First-principles data

Within r²SCAN, an O atom (bonded to 2 In and 1 Ga; 3.58 Å from the defect) at an O vacancy (charge +2; the missing O was bonded to 1 In, 1 Ga and 2 Zn; nearest metals Zn at 1.9 Å, Ga at 2.0 Å, In at 2.0 Å, Zn at 2.7 Å and Zn at 3.7 Å) in a-In–Ga–Zn–O with cation ratio In:Ga:Zn = 2:1:1 (remark: such values missed their lab check; a learned potential made the glass; includes a lasting rearrangement of the glass) is found to have a quadrupole coupling C_Q of ¹⁷O of 3.21 MHz and a field-gradient asymmetry η of 0.52.
An O atom (bonded to 1 In and 2 Ga; 3.54 Å from the defect) at interstitial H (charge +1; as a hydroxyl; nearest metals Ga at 2.4 Å, Ga at 2.5 Å, In at 2.7 Å, Ga at 2.8 Å and Ga at 3.0 Å) in amorphous indium gallium oxide with an atomic In:Ga ratio of 1:5 was studied in LAK on r2SCAN geometries (remark: such values missed their lab check; a learned potential made the glass), where its quadrupole coupling C_Q of ¹⁷O equals -4.18 MHz.
unsupported defect-free hexagonal BL SiO$_{2}$ carrying a single boron atom (transition-state structure for through-plane transport) was studied in r2SCAN+rVV10, where its calculated gap between the filled and empty levels at Γ (in a periodic sheet of 84 atoms) equals 1.43 eV.
Within optB88-vdW//r2SCAN+rVV10, RuO4 adsorbed on a full inhibitor layer of butanal (bound by butanal → C4H7O* + ½ H2; 3.8 per nm²) on clean ruthenium (0001) surface (1.57 nm² periodic slab model) (remark: not checked against measurements; it binds more strongly between the inhibitors; the adsorbed precursor is ionized, so this holds only at about one per cell) is found to have a molecular adsorption energy (negative if bound) of -1.09 eV.